Calculated properties

According to GGA-PBEsol, the (100) surface of WSi2C3 (space group I-4m2) (6.2 Å film) has a vacuum work function of 4.96 eV.
According to r²SCAN+D3(BJ), the (010) surface of MgZn6Ga2 (space group Immm, #71) (slab thickness = 14.9 Å) has a vacuum work function of 4.38 eV.
According to GGA-PBEsol, the (001) surface of AuCuIn (space group I4/mmm, #139) (slab thickness = 20.4 Å) has a vacuum work function of 4.34 eV.
At the r²SCAN+SOC level, the (001) surface of WMo2Si6 (space group Fmmm, #69) (slab thickness = 6.8 Å) shows a vacuum work function of 4.22 eV.
According to WC, the (100) surface of V5Al3 (space group I-4m2) (9.2 Å film) has a vacuum work function of 4.14 eV.
According to GGA-PBEsol, the (010) surface of MoPd5 (space group Cmmm, #65) (slab thickness = 11.6 Å) has a vacuum work function of 4.73 eV.
According to HSE, the (110) surface of RuCuAl2 (space group Fm-3m) (4.2 Å film) has a vacuum work function of 4.47 eV.
At the vdW-DF3-opt2 level, a slab cut parallel to the (110) plane of La4Sc (~8 Å thick ({100} of the parent cubic lattice)) shows a vacuum work function of 3.16 eV.
At the GGA-PBEsol level, the (001) surface of BaPdIn (space group C2/m, #12) (slab thickness = 17.1 Å) shows a vacuum work function of 2.32 eV.
At the HSE level, the (100) surface of NbIr2Cu (space group I4/mmm, #139) (slab thickness = 5.9 Å) shows a vacuum work function of 4.60 eV.
According to r²SCAN+rVV10, the (110) surface of Ta4Mn (space group I4/m, #87) (slab thickness = 5.1 Å) has a vacuum work function of 4.35 eV.
According to GGA-PBEsol, the (100) surface of BaIrPdIn2 (space group P4/nmm, #129) (slab thickness = 9.3 Å) has a vacuum work function of 3.71 eV.
According to GGA-PBEsol, the (010) surface of Ca2Ni (space group Pnma) (3.9 Å film) has a vacuum work function of 2.93 eV.
At the EV93 level, the (10-10) surface of SrAgIn (space group P-62m) (6.7 Å film) shows a vacuum work function of 2.22 eV.
At the r²SCAN level, the (100) surface of ordered Zr0.25Ti0.75N (space group I4/mmm, #139) (slab thickness = 8.6 Å) shows a vacuum work function of 2.38 eV.
At the rev-vdW-DF2 level, a slab cut parallel to the (110) plane of iron monosilicide (thickness of about 14 Å, with substitution of the outermost Fe by Os) shows a vacuum work function of 4.98 eV.